formula & symmetry & system & functional & remark & substitution energy [eV] \\
\hline
D024 TiPd3 & P63/mmc & Fe substituting for Ti (site 2 of 2), 1 in 12 & r2SCAN+rVV10 & - & 1.74 \\
ZrAuInTe$_3$ & P-1 & mercury-on-indium substitution, substitution level 1/6 & DFT-PBEsol & - & 0.27 \\
PtCu3 & Pm-3m & Y substituting for Pt, 1 in 8 & DFT-r2SCAN & - & 0.89 \\
tetragonal HfNbO4 & P-421m, no. 113 & P_{O} defect (next to 2 Hf and 1 Nb), substituted fraction x = 1/16 & SOGGA & doubtful: it includes the strain energy of another functional's geometry & 6.40 \\
Al$_6$Au$_3$Sr$_2$ & P31m & lanthanum-on-strontium substitution, substitution level 1/6 & DFT-r2SCAN & - & -0.64 \\
ScHf2Zn9 & C2/m & Cd substituting for Zn (site 2 of 3), 1 in 27 & r2SCAN+SOC & doubtful: it includes the strain energy of another functional's geometry & 0.51 \\
V$_5$S$_8$ & C2/m & chlorine-on-vanadium substitution (site 3 of 3), substitution level 1/10 & DFT-HSE06 & doubtful: the cell isn't fully relaxed & 4.00 \\
CoV$_3$ & Pm-3n & calcium-on-vanadium substitution, substitution level 1/24 & PET-MAD-S 1.6 (machine-learned potential) & - & 4.67 \\
SnHgCu$_2$SeTe$_3$ & Cm & sulfur-on-selenium substitution, substitution level 1/4 & DFT-HSE06 & doubtful: it includes the strain energy of another functional's geometry & 0.07 \\
YCuF6 & R-3 & Ag substituting for Cu, 1 in 4 & DFT-r2SCAN & doubtful & 2.46 \\
LiO & P4$_2$/mnm & magnesium-on-lithium substitution, substitution level 1/16 & DFT-r2SCAN & - & -1.18 \\
InPd$_2$S$_3$ & P-3m1 & tin-on-indium substitution, substitution level 1/6 & rMS-RPBEl & doubtful: it includes the strain energy of another functional's geometry & 0.32 \\
NiAs-type CoSb & - & bismuth-on-antimony substitution, substitution level 1/16 & DFT-r2SCAN & - & 0.85 \\
delafossite ScCuO2 & R-3m & Lu substituting for Sc, 1 in 7 & DFT-HSE06 & doubtful: it includes the strain energy of another functional's geometry & 0.33 \\
PtCaSb & Pnma & silicon-on-antimony substitution, substitution level 1/8 & PET-OMat-S (machine-learned potential) & - & 0.06 \\
TlO$_4$Br & Pnma & cadmium-on-thallium substitution, substitution level 1/4 & TPSS & doubtful: it includes the strain energy of another functional's geometry & 0.88 \\